Calculated properties

| Compound | System | Method | Remark | Molecular adsorption energy, E(surface + molecule) − E(surface) − E(molecule) [eV] |
|---|---|---|---|---|
| OH-terminated a-MoO3 (4.1 OH/nm²) as a model for molybdenum native oxide | bis(ethylcyclopentadienyl)ruthenium adsorbed on a full inhibitor layer of butylphosphonic acid (bound by BuPO3H2 + OH* → PC4H10O3* + H2O; 3.4 per nm²), 1.46 nm² of surface per supercell | HSE06-D3(BJ)//r²SCAN+rVV10 | not checked against measurements; one patch of a glass that a learned potential made | -0.63 |
| clean Co(0001) surface | tetrakis(dimethylamido)hafnium adsorbed on a full inhibitor layer of butanal (bound by butanal → C4H7O* + ½ H2; 6.1 per nm²), 1.47 nm² of surface per supercell | optB88-vdW//r²SCAN+rVV10 | not checked against measurements | -0.78 |